Computed values

## lithium-doped Hf0.5Zr0.5O2 in the polar Pca2_1 phase, Li on 6.25% of cation sites with compensating V_O on 4.69% of O sites, stress-free, one quasi-random Hf15Zr15Li2O61 cell, uniform polarization reversal with oxygen crossing the cation planes, through Pbcm
r2SCAN+rVV10 results
remark: the polar phase is strongly distorted
transition-state cell volume normalized per cation site: 33.13 Å³
computed E_gap (at the transition state): 3.85 eV

## non-polar orthorhombic (Pbcn) Hf0.5Zr0.5O2 with Al on 3.12% of the cation sites and H on 1.56% of the anion sites, stress-free, one quasi-random Zr16Hf15AlO63H cell
r2SCAN+rVV10 results
volume per cation site: 36.35 Å³